{"compound": "antipolar Pbca Hf0.5Zr0.5O2 (201) slab in vacuum (5 cation layers)", "system": "indexed on a 10.0 × 5.2 × 5.1 Å cell, Hf and Zr in alternate planes, bare", "method": "one-shot HSE06 on r2SCAN+rVV10 orbitals and geometries", "remark": "not checked against measurements; it may have no barrier to the lower form; only metastable", "surface energy σ (mean of both faces) [J/m²]": 1.5, "ΔE vs. bulk monoclinic (P21/c) [meV per cation]": 757.5}